DFT results

r²SCAN run on hexagonal Ti2AlN [P63/mmc], Sn_{i} diffusion finished: magnetic moment of Sn (at the transition state) = 0 μB, relaxation volume (at the transition state) = 19.1 Å³, shortest Sn-Al distance (at the transition state) = 2.51 Å, shortest Sn-Ti distance (at the transition state) = 2.64 Å
RPBE on rescaled PBEsol geometries run on cubic Co [Fm-3m], solute Sn on the (111) surface, unreconstructed stepped (332) surface, 11.3 Å wide terraces, close-packed B steps with triangular microfacets, decorated with one Sn adatom every 7.3 Å along the edge finished: magnetic moment of Sn = 0.1 μB